First-principles data

CsKS in F-43m, (110) surface, 5.5 Å film | HSE06@PBE | calculated lowest direct band-gap energy E$_{dir}$ 2.601 eV